Computed values

DFT (PBEsol) predicts that Cu<sub>4</sub>Ca<sub>2</sub>GeAs<sub>3</sub> in No. 115 has a DOS near E<sub>F</sub> (about ±0.4 eV) of 0.273 states/eV per atom.
rev-vdW-DF2 predicts that a neutral interstitial nitrogen atom in InPd<sub>6</sub>Sb in No. 187 (supercell of 24 atoms) has a DOS near E<sub>F</sub> (about ±0.4 eV) of 0.449 states/eV per atom.